First-principles data

compound & space group & case & theory & remark & result \\
\hline
Mn6NO & R-3 & - & PBEsol & not the ground state; doubtful & lowest optical-branch frequency at the BZ center (negative for an imaginary mode) 118.3 1/cm \\
S₃SeSnW & - & 2D slab & SOGGA & - & ΔE_f -0.32 eV atom⁻¹ \\
rhombohedral C₂CdMgO₆ & R3̄ & in the MgFeC₂O₆ lattice & r2SCAN & - & Voigt–Reuss–Hill shear modulus 63.18 GPa; VRH-averaged elastic modulus E 169.0 GPa; elastic modulus C11 331.8 GPa; elastic modulus C12 147.9 GPa; elastic modulus C13 130.3 GPa \\
orthorhombic BaCaCdP₂ & Cmc2₁ & - & AM05 & - & average electron effective mass 0.36 m0 \\